MgHg<sub>3</sub>S<sub>2</sub>Se<sub>2</sub> (R3m), -2% biaxial strain in the (0001) plane / r²SCAN / volume: 26.4 Å³ per atom